Calculated properties

r²SCAN gives Au5MnY3 [R-3] a modulus of rigidity (G) of 28 GPa and a modulus of elasticity in tension of 78 GPa.

r²SCAN gives the Ir3Hf2Ca (001) surface [P4/mmm] a γ_surf of 1.14 J/m².

AMSET (on r2SCAN's bands) gives RuSbS [P21/c] (light: sun, lifetime: 1, gap: G0W0, bands: semilocal) a μ_e in the photovoltaic cell of 28.6 cm² V⁻¹ s⁻¹ and a hole drift mobility in the PV cell of 98.1 cm² V⁻¹ s⁻¹.

DFT-LDA predicts that Ni2Si3 [P63/mmc] has a crystallographic density D_x of 5.37 g/cm^3, a formation energy with respect to competing phases of 14 meV per atom and a density of states at the Fermi energy of 0.27 per eV per atom.

r²SCAN predicts that Cd30Hg6BO36 [Cm] (non-spin-polarized) has a crystallographic density D_x of 8.76 g/cm^3, an E_coh of 3.04 eV per atom and a density of states at the Fermi energy of 0.064 per eV per atom.

r²SCAN predicts that Ni2Ta [I4/mmm] has a formation energy of -0.32 eV per atom.

r²SCAN predicts that the Mo4Ta3 (105) surface [I4/mmm] has a γ_surf of 3.19 J/m².

r2SCAN+U+rVV10 gives the (110) surface of Zr5Sn5O14 [P1] a γ_surf of 0.70 J/m².